First-principles data

Task: estimate the r2SCAN+D3(BJ)-ATM result for a neutral Se monovacancy (VSe) (site 2 of 2) in Hf2S2SeTe (#1) (24-atom cell, from the pure elements).
Answer: formation energy 4.07 eV

Q: What does HSEsol give for a two-dimensional crystal of BiSc2SbTe6 (#8) (2 layers) (remark: doubtful)?
A: The ionization potential is 5.51 eV.

Task: estimate the DFT (r2SCAN) result for a neutral Sb monovacancy (VSb) (site 2 of 2) in Ga6P3AsSb2 (#156) (36-atom cell) (remark: doubtful).
Answer: largest spin moment on one atom 0.040 μB

Task: estimate the DFT-PBEsol result for the (110) NiTiSb surface (#216) (10.4 Å film).
Answer: density of states within about 0.2 eV of the Fermi level 0.641 states/eV per atom